* PtRh2Ru7 (P-6m2, hexagonal): r2SCAN meta-GGA formation energy 0.01 eV/atom
* O3RuSr (R-3m, rhombohedral): r2SCAN meta-GGA formation energy -2.00 eV/atom
* MoSe8TiZr2 (C2/m, monoclinic): DFT-LDA (remark: doubtful: it includes the strain energy of another functional's geometry) formation energy -1.02 eV/atom
* PbSe (P63/mmc, hexagonal): PET-OMAD-S (machine-learned potential) formation energy -0.49 eV/atom; vs observed: PbSe (Fm-3m): formation enthalpy = -102.9 kJ/mol (298 K)
* rhombohedral double perovskite Ba2BiO6Sb: rSCAN (remark: doubtful: it includes the strain energy of another functional's geometry) formation energy -2.31 eV/atom
* Cu3Nb2Ru3 (P-3m1, trigonal): PET-OMat-S (machine-learned potential) formation energy -0.05 eV/atom
* C54 Ge2Ti (Fddd, orthorhombic): TPSS (remark: doubtful: it includes the strain energy of another functional's geometry) formation energy -0.52 eV/atom
* UMo2O6 (C2/m): DFT (PBEsol) formation energy -2.36 eV/atom
* BiCu3O6Y2 (C2/m, monoclinic): DFT-LDA (remark: doubtful: it includes the strain energy of another functional's geometry) formation energy -2.11 eV/atom
* Br6CdMn2 (C2/m, monoclinic), 2D sheet, 1 layer: rev-vdW-DF2 formation energy -0.94 eV/atom
* CoGeSc (P-62m, hexagonal): r2SCAN meta-GGA formation energy -0.64 eV/atom
* HfFeGe (P4/nmm): DFT (PBEsol) formation energy -0.60 eV/atom
* Lu2Pt (Pnma, orthorhombic): r2SCAN-L (remark: doubtful: it includes the strain energy of another functional's geometry) formation energy -0.98 eV/atom
* InMgSc2 (Pmmm, orthorhombic): HSE06 hybrid DFT (remark: doubtful: it includes the strain energy of another functional's geometry) formation energy -0.32 eV/atom
* La3NbO7 (C2221, orthorhombic): r2SCAN meta-GGA formation energy -3.57 eV/atom
* Ag3IrY4 (P4/mmm, tetragonal): r2SCAN+rVV10 formation energy -0.47 eV/atom
* Pt4Au5 (I4/mmm): r2SCAN meta-GGA formation energy 0.04 eV/atom
* ScZrS3 (P-6c2): DFT (PBEsol) formation energy -1.78 eV/atom
* Ge4Hf2Ta4TiV (Amm2, orthorhombic): BEEF-vdW formation energy -0.37 eV/atom
* Al3RhS6 (R-3, rhombohedral): r2SCAN meta-GGA formation energy -1.03 eV/atom
* Cd3Cu6MgPdPt (R3m, rhombohedral): BEEF-vdW (remark: doubtful: it includes the strain energy of another functional's geometry) formation energy -0.16 eV/atom
* Cd2Mg3S4Se2Zn (P1, triclinic): HSE06 hybrid DFT formation energy -1.16 eV/atom
* Se6Sn2V (P-31m, trigonal), 2D sheet, 1 layer: PET-OMat-S (machine-learned potential) (remark: doubtful: it includes the strain energy of another functional's geometry) formation energy -0.41 eV/atom
* InSbTe2 (R-3m, rhombohedral): DFT-LDA formation energy -0.18 eV/atom
* Sc2Ni3Si (P63/mmc): TM (remark: doubtful: it includes the strain energy of another functional's geometry) formation energy -0.75 eV/atom
* AgHg3O6Sb (R-3c, rhombohedral): BLYP (remark: doubtful: it includes the strain energy of another functional's geometry) formation energy -0.48 eV/atom
* Hf2N7Ti5 (R-3m, rhombohedral): r2SCAN meta-GGA formation energy -1.90 eV/atom
* Mo10Ta4TiW (Cmmm, orthorhombic): r2SCAN+D3(BJ)-ATM+SOC (remark: doubtful: it includes the strain energy of another functional's geometry) formation energy -0.15 eV/atom
* Co6Pd (P-3m1, trigonal): rVV10 formation energy 0.06 eV/atom
* Pt5S2Se2 (Pc, monoclinic): PET-MAD-S 1.6 (machine-learned potential) formation energy -0.40 eV/atom
* PdPt7Te12 (Pm, monoclinic): r2SCAN meta-GGA (remark: doubtful: it includes the strain energy of another functional's geometry) formation energy -0.40 eV/atom
* HfSSe3Sn (Pm, monoclinic), 2D sheet, 1 layer: MS-B86bl (remark: doubtful: it includes the strain energy of another functional's geometry) formation energy -0.82 eV/atom